First-principles data

cubic indium(III) oxide, Hf_In–Zn_In pair, charge +1, spin 1/2, on the In site with 6 O at a mean 2.19 Å and the In site with 6 O at a mean 2.19 Å, about C1 symmetry, nucleus: In with 6 O at 2.16 to 2.24 Å, 2.24 Å from the atom with the most spin by HSE06 (remark: a lower, rearranged state exists; the isotropic part lacks core polarization) -> isotropic hyperfine coupling constant a_iso for ¹¹⁵In -72.7 MHz, anisotropic ¹¹⁵In hyperfine interaction constant b (A∥ = a + 2b) -0.91 MHz